First-principles data

At the r²SCAN level, the 17 O atoms (those within 4 Å of the defect) at an O vacancy holding two H (charge 0; as two H on metals; the missing O was bonded to 1 In and 3 Zn; nearest metals Zn at 1.9 Å, Zn at 2.0 Å, In at 2.1 Å, Zn at 2.7 Å and Zn at 2.9 Å) in amorphous In-Zn-O with In:Zn = 1:2 (remark: not checked against measurements; a learned potential made the glass) shows an initial-state ⟨E_B(defect) − E_B(no defect)⟩ for the O 1s level of the same atoms of 0.02 eV.

At the r²SCAN level, the 13 O atoms (those within 4 Å of the defect) at an O vacancy (charge 0; the missing O was bonded to 1 Ga and 3 Zn; nearest metals Ga at 1.6 Å, Zn at 1.7 Å, Zn at 2.6 Å, Zn at 2.8 Å and Ga at 3.2 Å) in amorphous Ga-Zn-O with Ga:Zn = 1:5 (remark: not checked against measurements; a learned potential made the glass) shows an initial-state ⟨E_B(defect) − E_B(no defect)⟩ for the O 1s level of the same atoms of 0.04 eV.

According to r²SCAN, the 14 non-hydroxyl O atoms (those within 4 Å of the defect) at interstitial H (charge +1; as a hydroxyl; nearest metals Zn at 2.4 Å, Ga at 2.6 Å, In at 2.7 Å, Ga at 2.9 Å and Ga at 3.3 Å) in amorphous mixed oxide of indium, gallium and zinc in the atomic proportions 1:4:1 (remark: not checked against measurements; a learned potential made the glass; without the cell's charged background, about 0.2 eV higher per unit of positive charge) has an initial-state ⟨E_B(defect) − E_B(no defect)⟩ for the O 1s level of the same atoms of 0.08 eV.

At the r²SCAN level, the 11 non-hydroxyl O atoms (those within 4 Å of the defect) at interstitial H (charge +1; as a hydroxyl; nearest metals In at 2.4 Å, In at 2.7 Å, In at 2.8 Å, In at 2.9 Å and In at 3.7 Å) in amorphous In2O3 (a-In2O3) (remark: not checked against measurements; a learned potential made the glass; without the cell's charged background, about 0.2 eV higher per unit of positive charge) shows an initial-state ⟨E_B(defect) − E_B(no defect)⟩ for the O 1s level of the same atoms of 0.10 eV.

At the r²SCAN level, the 99 O atoms in amorphous In-Ga-Zn oxide (In:Ga:Zn = 1:2:1) (defect-free, quenched sample 8) (remark: not checked against measurements; a learned potential made the glass) shows a site-averaged O 1s binding energy shift ΔE_B without final-state effects for the 15 atoms with a first coordination shell of 2 Ga and 1 Zn, relative to the overall O average of -0.12 eV, a site-averaged O 1s binding energy shift ΔE_B without final-state effects for the 4 atoms with a first coordination shell of 2 Ga and 2 Zn, relative to the overall O average of 0.44 eV, an initial-state O 1s core-electron binding energy (CEBE) relative to the mean of all O atoms, averaged across the 7 with bonds to 3 Ga of 0.03 eV, a site-averaged O 1s binding energy shift ΔE_B without final-state effects for the 7 atoms with a first coordination shell of 2 In and 1 Ga, relative to the overall O average of -0.40 eV, a site-averaged O 1s binding energy shift ΔE_B without final-state effects for the 5 atoms with a first coordination shell of 2 In and 2 Ga, relative to the overall O average of 0.16 eV and an average initial-state O 1s XPS chemical shift from the overall mean binding energy for the 6 atoms coordinated to 2 In, 1 Ga and 1 Zn of -0.04 eV.

At the r²SCAN level, the 17 non-hydroxyl O atoms (those within 4 Å of the defect) at an O vacancy holding two H (charge +2; as one H on metal and a hydroxyl; the missing O was bonded to 2 In and 2 Zn; nearest metals In at 2.1 Å, In at 2.1 Å, Zn at 2.2 Å, Zn at 2.5 Å and Ga at 3.4 Å) in a-InGaZnO4 (cooling rate 3 K/ps) (remark: not checked against measurements; a learned potential made the glass; without the cell's charged background, about 0.2 eV higher per unit of positive charge) shows an initial-state ⟨E_B(defect) − E_B(no defect)⟩ for the O 1s level of the same atoms of 0.23 eV.

At the r²SCAN level, the 23 O atoms (those within 4 Å of the defect) at an O vacancy with one H 6.0 Å away (charge -1; as H on metal; the missing O was bonded to 1 In and 2 Ga; the metals nearest to the vacant site are In at 2.0 Å, Zn at 2.3 Å, Ga at 2.5 Å, Ga at 3.0 Å and In at 3.1 Å) in amorphous mixed oxide of indium, gallium and zinc in the atomic proportions 2:3:1 (remark: not checked against measurements; a learned potential made the glass; it may ionize in a larger cell; metals trap two of the electrons, and in HSE06 such forms are almost never as stable as charge +1; without the cell's charged background, about 0.2 eV higher per unit of positive charge) shows an initial-state ⟨E_B(defect) − E_B(no defect)⟩ for the O 1s level of the same atoms of 0.02 eV.

According to r²SCAN, the 12 non-hydroxyl O atoms (those within 4 Å of the defect) at interstitial H (charge +1; as a hydroxyl; nearest metals In at 2.5 Å, In at 2.7 Å, Ga at 2.7 Å, In at 2.7 Å and In at 2.9 Å) in amorphous In-Ga oxide (In:Ga = 2:1) (remark: not checked against measurements; a learned potential made the glass; without the cell's charged background, about 0.2 eV higher per unit of positive charge) has an initial-state ⟨E_B(defect) − E_B(no defect)⟩ for the O 1s level of the same atoms of 0.15 eV.

According to r²SCAN, the 11 O atoms (those within 4 Å of the defect) at an O vacancy (charge +2; the missing O was bonded to 2 Ga and 2 Zn; nearest metals Ga at 1.9 Å, Zn at 2.2 Å, Zn at 2.3 Å, Ga at 3.3 Å and Zn at 3.6 Å) in amorphous Ga-Zn-O with Ga:Zn = 1:1 (remark: not checked against measurements; a learned potential made the glass; includes a lasting rearrangement of the glass; without the cell's charged background, about 0.2 eV higher per unit of positive charge) has an initial-state ⟨E_B(defect) − E_B(no defect)⟩ for the O 1s level of the same atoms of 0.09 eV.

At the r²SCAN level, the 14 O atoms (those within 4 Å of the defect) at an O vacancy holding one H (charge -1; as H on metal; the missing O was bonded to 3 In and 1 Ga; nearest metals Ga at 1.5 Å, In at 2.4 Å, In at 2.4 Å, In at 2.5 Å and Ga at 3.6 Å) in amorphous In-Ga oxide (In:Ga = 1:1) (remark: not checked against measurements; a learned potential made the glass; it may ionize in a larger cell; metals trap two of the electrons, and in HSE06 such forms are almost never as stable as charge +1; without the cell's charged background, about 0.2 eV higher per unit of positive charge) shows an initial-state ⟨E_B(defect) − E_B(no defect)⟩ for the O 1s level of the same atoms of -0.18 eV.

According to r²SCAN, the 12 non-hydroxyl O atoms (those within 4 Å of the defect) at interstitial H (charge -1; as a hydroxyl; nearest metals Ga at 2.3 Å, In at 2.5 Å, In at 2.5 Å, In at 2.8 Å and Ga at 3.1 Å) in amorphous In-Ga oxide (In:Ga = 1:2) (remark: not checked against measurements; a learned potential made the glass; metals trap two of the electrons, and in HSE06 such forms are almost never as stable as charge +1; includes a lasting rearrangement of the glass; without the cell's charged background, about 0.2 eV higher per unit of positive charge) has an initial-state ⟨E_B(defect) − E_B(no defect)⟩ for the O 1s level of the same atoms of -0.01 eV.

At the r²SCAN level, the 12 non-hydroxyl O atoms (those within 4 Å of the defect) at interstitial H (charge +1; as a hydroxyl; nearest metals In at 2.4 Å, In at 2.4 Å, In at 2.8 Å, In at 2.9 Å and In at 2.9 Å) in amorphous In-Ga-O with In:Ga = 3:1 (remark: not checked against measurements; a learned potential made the glass; without the cell's charged background, about 0.2 eV higher per unit of positive charge) shows an initial-state ⟨E_B(defect) − E_B(no defect)⟩ for the O 1s level of the same atoms of 0.23 eV.

According to PBEsol on HSE06 geometries, the model's 2 O atoms bonded to three Hf and one In in the amorphous HfO2 in a stack of non-crystalline HfO2 layer over a non-crystalline In3GaZn2O8 underlayer (remark: atoms' shifts narrowly missed their lab check; one small model of the interface) has a mean O 1s chemical shift (initial state) from the average binding energy in the bulk-like region of the amorphous HfO2 of 0.66 eV, a minimum initial-state ΔBE(O 1s) vs. mean line in the a-HfO2 interior of 0.59 eV and an O 1s ΔBE_max (initial state, vs. a-HfO2 interior mean) of 0.74 eV.